PET-OMat-S+D3(BJ) (machine-learned potential) run on Cs₂AgYCl₆ [I4/mmm, No. 139], tellurium incorporated on the chlorine sublattice (TeCl), 1 in every 18 substituted finished: substitution energy E_sub = 3.48 eV
optB88-vdW run on C54 TiSi₂, hafnium incorporated on the titanium sublattice (HfTi), 1 in every 12 substituted (remark: doubtful: it includes the strain energy of another functional's geometry) finished: substitution energy E_sub = 0.09 eV
LDA run on YSc₂AlN₄ [P2/m, No. 10], silicon incorporated on the aluminum sublattice (SiAl), 1 in every 4 substituted finished: substitution energy E_sub = 1.90 eV
revPBE run on ScLiSn [F-43m, No. 216], cadmium incorporated on the lithium sublattice (CdLi), 1 in every 8 substituted (remark: doubtful: it includes the strain energy of another functional's geometry) finished: substitution energy E_sub = 0.40 eV
PBEsol run on K₂SbNbO₆ [Pmm2, No. 25], strontium incorporated on the potassium sublattice (SrK), 1 in every 8 substituted finished: substitution energy E_sub = -3.05 eV
SevenNet-l3i5 (machine-learned potential) run on Ba2PdO3 [Immm], F substituting for O (next to 1 Pd), 1 in 15 finished: substitution energy E_sub = -1.68 eV
PBE run on CaHfAs₂ [R-3m, No. 166], tungsten incorporated on the hafnium sublattice (WHf), biaxially strained by -0.5% in the (0001) plane ({111} in cubic notation), substituted fraction 1/7 (remark: doubtful: it includes the strain energy of another functional's geometry) finished: substitution energy E_sub = 3.56 eV
PBE run on Pt5NiGe3Si [Amm2], As substituting for Ge (7-fold site), 1 in 9 (remark: doubtful: it includes the strain energy of another functional's geometry) finished: substitution energy E_sub = 0.53 eV